Compound	Symmetry	Case	Theory	Result
tetragonal Ag$_{2}$HgI$_{4}$	P$\bar{4}$2m, tetragonal	-	PBEsol	minimum optical phonon frequency ω$_{min}$ at the Γ point (imaginary modes negative) 24.94 1/cm
tetragonal IrPt$_{4}$	I4/m, tetragonal	-	PBEsol	minimum optical phonon frequency ω$_{min}$ at the Γ point (imaginary modes negative) 105.4 1/cm
monoclinic PbSnSSe	P2/m, monoclinic	+1.6% biaxial (010) strain at constant perpendicular cell length	PBEsol	minimum optical phonon frequency ω$_{min}$ at the Γ point (imaginary modes negative) -71.74 1/cm
Li2CdSiSe2STe	Cm	-	PBEsol	minimum optical phonon frequency ω$_{min}$ at the Γ point (imaginary modes negative) 49.58 1/cm; mean high-frequency relative permittivity 6.195; directionally averaged long-wavelength refractive index 2.489